First-principles data

## Nd4O4Se3 (space group Amm2)
r2SCAN meta-GGA results
splitting of the top two valence bands: 0.07 eV

## Ca₃Ce₂UAs₆ (space group C2/m)
HSE06 hybrid DFT results
calculated Eg: 0.00 eV

## ZnMoF₆ (space group P3̄1c)
HSE06 hybrid DFT results
calculated Eg: 2.21 eV

## Cs₄RbKSb₂ (space group P6̄m2)
r2SCAN+rVV10 results
ab-plane effective electron mass: 0.22 m0
me*[001]: 0.21 m0

## Ag₂Mn₂Fe(PO₄)₃ (space group C2)
r2SCAN+U results
average QTAIM charge of Ag: 0.73 e
average QTAIM charge of Mn: 1.61 e
average QTAIM charge of Fe: 2.01 e
average QTAIM charge of P: 3.87 e
average QTAIM charge of O: -1.52 e

## Sr₂Sc₂Sn₂O (space group I4/mmm)
r2SCAN meta-GGA results
average Bader volume per Sr atom: 21.1 Å^3
average Bader volume per Sc atom: 12.1 Å^3
average Bader volume per Sn atom: 47.8 Å^3
average Bader volume per O atom: 14.9 Å^3

## Na2AgBr2Cl (space group I4/mmm)
r2SCAN+rVV10 shifted to the HSE06 gap results
zero-frequency electronic refractive index: 1.81
optical permittivity ε_opt: 3.29
589 nm refractive index: 1.85
birefringence in the long-wavelength limit: 0.024
birefringence (λ = 589 nm): 0.024
Abbe coefficient: 31

## Ca3Ag2Si4 (space group C2/m)
r2SCAN meta-GGA results
average QTAIM charge of Ca: 1.42 e
average QTAIM charge of Ag: -0.82 e
average QTAIM charge of Si: -0.66 e

## NiSeO₄ (space group C2/c)
r2SCAN+U shifted to the HSE06 gap results
index of refraction along b at a wavelength of 589 nm: 1.74
refractive index (589 nm, 42° from c): 1.79
n (λ = 589 nm, E at 35° to a): 1.86

## LaMnGe₃ (space group P6₃/mmc)
r2SCAN meta-GGA results
local magnetic moment on La: -0.03 μB
local magnetic moment on Mn: 3.43 μB
local magnetic moment on Ge: -0.06 μB

## LiCaUN₃ (space group P2₁/m)
r2SCAN meta-GGA results
splitting of the top two valence bands: 0.07 eV

## Ba₂MgGe₂O₇ (space group P4̄2₁m)
r2SCAN meta-GGA results
m* of holes parallel to the (001) plane: 16 m0
c-axis hole effective mass: 6.8 m0

## Ti₃NiIr₂In₂Al (space group Amm2)
r2SCAN meta-GGA results
nickel electric field gradient (Vzz): -0.60 ×10²¹ V/m²
ηQ(Ni): 0.97
Ni quadrupolar coupling magnitude: 2.36 MHz
max. NQR freq. (Ni): 1.35 MHz
indium electric field gradient (Vzz): 8.70 ×10²¹ V/m²
ηQ(In): 0.27

## SrVF₇ (space group P2₁/m)
r2SCAN shifted to the HSE06 gap results
zero-frequency electronic refractive index: 1.73
optical permittivity ε_opt: 2.98
589 nm refractive index: 1.76
birefringence in the long-wavelength limit: 0.013
birefringence (λ = 589 nm): 0.015
Abbe coefficient: 28

## CsCo₂Se₃ (space group Cmcm)
r2SCAN+rVV10 results
total magnetic moment per atom: 0.00 μB per atom

## Ca₂PdPt₄Sn₃ (space group P4̄m2)
r2SCAN meta-GGA results
ρλ along the worst axis: 20.8 ×10⁻¹⁶ Ω m²

## FeTiSbO₆ (space group P4₂nm)
HSE06 hybrid DFT results
calculated Eg^dir: 3.15 eV
calculated Eg^SOC: 3.15 eV

## BaCaMo₂O₈ (space group I4̄m2)
r2SCAN meta-GGA results
splitting of the top two valence bands: 0.00 eV

## HfCuAl (space group P6̄m2)
r2SCAN meta-GGA results
PDOS(EF) of hafnium 5d orbitals per eV per atom of Hf: 0.92
PDOS(EF) of copper 3d orbitals per eV per atom of Cu: 0.12
PDOS(EF) of aluminum 3p orbitals per eV per atom of Al: 0.21

## β-Hg₂MoO₄
r2SCAN+rVV10 results
nearest-neighbour bond length d(Mo–O): 1.74 Å
nearest-neighbour bond length d(Hg–O): 2.16 Å

## MnAuI₆ (space group C2/m)
r2SCAN+U+rVV10 results
nearest-neighbour bond length d(Au–I): 2.66 Å
nearest-neighbour bond length d(Mn–I): 2.72 Å

## CaSc₄Au₅ (space group P4/mmm)
r2SCAN meta-GGA results
lightness (L*): 68
a* (CIELAB colour): 11
b* coordinate in CIELAB colour space: 11
C*: 16

## TaVSi (space group P6̄2m)
r2SCAN meta-GGA results
calculated Eg: 0.00 eV

## DyCd₃ (space group Cmcm)
r2SCAN meta-GGA results
remark: metallic, and in good metals electrons carry most of the heat
Pugh's ratio B/G: 2.44
longitudinal acoustic velocity: 3.33 km/s
transverse sound velocity: 1.71 km/s
vm: 1.92 km/s
ΘD: 200 K
minimal lattice thermal conductivity (k_min): 0.46 W m⁻¹ K⁻¹